First-principles data

We ran r2SCAN+rVV10 on CsAlWSi2N5 [P3] and found that its ρ_calc is 4.32 g cm⁻³, its decomposition energy (negative if stable) is 61 meV/atom, its energy of cohesion is 5.75 eV per atom and its density of states at the Fermi level is 0.24 per eV per atom.

When K2Si2H7 [R3] is calculated with DD-RSH-CAM, the calculated Eg is 5.04 eV.